DFT results

Compound & Space group & Case & Theory & Remark & Result \\
\hline
tetradymite-type Sb2SeTe2 & - & antimony-site germanium, 1 in 14 & DFT-LDA & doubtful: it includes the strain energy of another functional's geometry & substitution energy 0.32 eV \\
TaWS3Se & - & two-dimensional (2D) nanosheet & DFT-LDA & doubtful & work function 5.78 eV \\
Au2In & I4/mmm, no. 139 & - & r²SCAN & - & density of states within about 0.4 eV of the Fermi level 0.307 states/eV per atom \\
MoWS3 & Pm & - & SOGGA11 & - & energy of formation -0.60 eV/atom \\
NbCoCuIn & F-43m & - & vdW-DF-cx & doubtful: the gap is so narrow that the bands may be crossed or inverted & computed smallest direct gap 0.649 eV \\
Mg2Ag5Cu & Pbam, no. 55 & neutral silver on the magnesium site, 32-atom cell & GGA-PBEsol & - & density of states within about 0.4 eV of the Fermi level 0.284 states/eV per atom \\
SrMgGe (100) & Pnma, no. 62 & 7.8 Å film & r²SCAN & doubtful: the gap is so narrow that the bands may be crossed or inverted & computed smallest direct gap 0.115 eV \\
A15 Mo3Ir & - & - & vdW-DF2 & - & density of states within about 0.4 eV of the Fermi level 1.135 states/eV per atom \\
KMnSb & P4/nmm & (100) surface, 9.1 Å film & GGA-PBEsol & not the ground state & density of states within about 0.2 eV of the Fermi level 0.792 states/eV per atom; spin polarisation near the Fermi level 4.59 %; largest spin moment on one atom 3.428 μB \\
Mg8LaZn4 & C2/m, no. 12 & magnesium-site aluminum (12-fold site), 1 in 16 & r²SCAN+SOC & doubtful: it includes the strain energy of another functional's geometry & substitution energy -0.16 eV \\
UPd2Si2 & Fmmm, no. 69 & palladium-site indium, 1 in 12 & GGA-PBEsol & - & density of states within about 0.4 eV of the Fermi level 1.436 states/eV per atom; net spin moment of the cell 0.000 μB; largest spin moment on one atom 1.962 μB \\
MAX-phase Ti2GaN & - & titanium-site indium, 1 in 16 & N12 & doubtful: it includes the strain energy of another functional's geometry & substitution energy 3.87 eV \\
Cs2PtF6 (11-20) & P-3m1, no. 164 & 6.2 Å film & r²SCAN & - & surface energy 0.33 J/m2 \\
CuRhCo12Pd2 & Imm2, no. 44 & - & GGA-PBEsol & - & computed band gap 0.00 eV \\
Mo3S5Te & - & sulfur-site selenium (site 3 of 5) in a sheet, 1 in 15 & HSEsol & doubtful & electron affinity 3.60 eV \\
HfTi5C3 & C2/m, no. 12 & hafnium-site molybdenum, 1 in 4 & r²SCAN & - & lattice constant a 9.604 Å; lattice constant b 7.092 Å; lattice constant c 7.902 Å; mean distance from the doped site to its 3 nearest neighbours 2.095 Å; change in volume per atom -1.390 % \\
scheelite LaNbO4 & - & lanthanum-site cerium, 25% Ce & PBE0-1/3 & - & net spin moment of the cell 1 μB; largest spin moment on one atom 0.954 μB \\
Zr3S2Se3Te & Cm, no. 8 & - & mBEEF & doubtful: it includes the strain energy of another functional's geometry & energy of formation -1.46 eV/atom \\
ZrTiO4 & - & slab cut parallel to the (110) plane, about 7 Å thick ({100} on the underlying tetragonal axes) & r²SCAN & - & electron affinity 4.78 eV \\
Mn5Si3-type Zr5Si3 & - & zirconium-site bismuth (8-fold site), 1 in 20 & r²SCAN & - & lattice constant a 8.032 Å; lattice constant c 5.592 Å; mean distance from the doped site to its 8 nearest neighbours 2.923 Å; change in volume per atom 1.280 % \\
HfZr2MoC4 (010) & C2/m, no. 12 & 6.4 Å film & r²SCAN & doubtful: it includes the strain energy of another functional's geometry & surface energy 3.05 J/m2 \\
Pb5SnSe6 & P-3m1, no. 164 & neutral vacant selenium site (site 2 of 3), 36-atom cell, from the pure elements & PET-OMat-S (machine-learned potential) & - & defect formation energy 2.14 eV \\
BaPd2Ga (11-20) & R-3m, no. 166 & 8.8 Å film & optPBE-vdW & - & work function 3.35 eV \\
Zr3IrRh2Zn3 & P31m, no. 157 & neutral vacant rhodium site, 27-atom cell, from the pure elements & HSE & doubtful: it includes the strain energy of another functional's geometry & defect formation energy 2.87 eV \\
TiCu2Ni3 & Imm2, no. 44 & - & r²SCAN+rVV10 & - & energy of formation -0.12 eV/atom \\
TaIr8 & I4/mmm, no. 139 & - & GGA-PBEsol & - & density of states within about 0.2 eV of the Fermi level 0.886 states/eV per atom \\
Sc6Zr3SO2 & C2/m, no. 12 & - & r²SCAN+D3(BJ) & - & volume 18.7 Å³/atom \\
CaCu3S3 & R-3 & Pb substituting for Ca, 1 in 4 & HSE & - & density of states within about 0.4 eV of the Fermi level 0.433 states/eV per atom \\
β-WB (100) & Cmcm, no. 63 & 4.7 Å film & r²SCAN+rVV10 & - & density of states within about 0.2 eV of the Fermi level 0.618 states/eV per atom \\
CsLaTe2 & R3m, no. 160 & tellurium-site bismuth (site 1 of 2), 1 in 14 & r²SCAN & - & substitution energy 2.80 eV \\
BaCaTe4 & P4/nbm & (100) surface, 6.9 Å film & r²SCAN & - & ionization energy 5.27 eV \\
MgAu3Cu & C2/c & - & r²SCAN & - & density of states within about 0.4 eV of the Fermi level 0.282 states/eV per atom \\